1. adsorbed F atom on free-standing monolayer 2H-WSe₂ under 2% biaxial compressive strain: dielectric-dependent range-separated hybrid r2SCAN thermodynamically stable charge state with the Fermi level at mid-gap -1 e, upper limit of the stable charge-state range 1 e, most negative stable charge state -1 e
2. Re adatom on a freestanding 2H-MoS₂ monolayer: dielectric-dependent range-separated hybrid r2SCAN thermodynamically stable charge state with the Fermi level at mid-gap 0.00 e, upper limit of the stable charge-state range 1 e, most negative stable charge state -1 e